DFT results

PBEsol on HSE06 geometries gives the (Vac_N–H_i) defect complex in AlN (charge +1, spin 1/2, about C1 symmetry, nucleus: Al with 4 N at 1.88 to 1.90 Å, 3.02 Å from the atom with the most spin) (remark: this charge is never the stable one; the isotropic part lacks core polarization) an isotropic component of the aluminum-27 hyperfine interaction of 17.4 MHz and a ²⁷Al anisotropic hyperfine constant b (A∥ = a + 2b) of 1.03 MHz. HSE06 predicts that N_i in corundum (Al2O3) (charge 0, spin 1/2, about C1 symmetry, nucleus: Al with 6 O at 1.72 to 1.98 Å, 2.51 Å from the atom with the most spin) (remark: the isotropic part lacks core polarization) has an isotropic component of the aluminum-27 hyperfine interaction of 12.6 MHz and a ²⁷Al anisotropic hyperfine constant b (A∥ = a + 2b) of 3.09 MHz.